Computed values

compound	space group	case	method	remark	result
low-density a-InGaZnO₄ (ρ = 5.53 g/cm³)	-	O atom (bonded to 3 In and 1 Ga; 3.34 Å from the defect) at an O vacancy (charge +2; the missing O was bonded to 3 In and 1 Ga; nearest metals Ga at 2.1 Å, In at 2.3 Å, In at 2.6 Å, In at 2.6 Å and Ga at 3.3 Å)	LAK on r2SCAN geometries	such values missed their lab check; a learned potential made the glass; includes a lasting rearrangement of the glass	¹⁷O NMR quadrupolar coupling parameter C_Q -1.94 MHz
wurtzite AlN with 8.33% Be and 8.33% Sn on the cation sublattice	-	zero stress, single Al₄₀Be₄Sn₄N₄₈ SQS, monodomain state	r2SCAN+rVV10	this method missed its lab check	piezoelectric tensor component d33 6.0 pm/V; piezoelectric tensor component d31 -2.4 pm/V; piezoelectric tensor component d15 -2.7 pm/V; piezoelectric strain coefficient d33,f of a laterally clamped film, along c 4.52 pm/V
product complex of the gas-phase silylation Rh(EtCp)(CO)2 + SiH4 → Rh(SiH3)(CO)2 + EtCpH	-	singlet; EtCpH: 1-ethylcyclopentadiene	r2SCAN-D4//ωB97X-D3(BJ)	not checked against measurements	enthalpy change from the free reactants at 298 K 16.2 kJ/mol
α-quartz SiO2	P3221	vacancy of Si, net spin 0 μB at charge -2 and 1 μB at charge -3	DFT-HSE06	a lower electronic state was found; an unsure charge correction; such energies were too low in their lab check	E_opt (vertical), electron photoionization to the conduction band from charge -3 5.62 eV; vertical PL energy, valence band hole captured by the defect at q = -3 2.20 eV
bare Cu(111) surface	-	(cyclopentadienyl)tris(dimethylamido)hafnium adsorbed on a full inhibitor layer of aniline (bound by aniline → C6H6N* + ½ H2; 5.4 per nm²), supercell area 1.48 nm², p_gas = 10 Pa	transition-state theory on optB88-vdW//r2SCAN+rVV10	not checked against measurements; with estimated vibrations	log10(θ) at adsorption-desorption equilibrium for the intact molecule, 250 °C, reactions ignored -8.5
CaAu₂Si₂ (calcium gold silicide)	No. 139	r2SCAN lattice parameters and atomic positions	HSE06 + Boltzmann transport with a constant mean free path	the same calculation in r2SCAN missed its lab check	apparent carrier concentration from the magnitude of the mean Hall coefficient at 295 K 18.9 ×10²² cm⁻³; Hall mobility at 295 K divided by the mean free path in nm 0.220 cm2/V·s
LuB4	P4/mbm	r2SCAN structure	r2SCAN + SOC	-	v_F (Fermi-surface average) 7.45 ×10⁵ m/s
gaseous Co(guan)3	-	guan: N,N'-diisopropyl-2-dimethylamidoguanidinato	PBE0-D3(BJ)	-	min. d(Co-N) (central atom–ligand) 1.924 Å; largest Co-N separation between central Co and a ligand N 1.996 Å; intrinsic atomic orbital charge on the central Co 1.18 e; net atomic charge of the central cobalt atom by Bader partitioning 1.33 e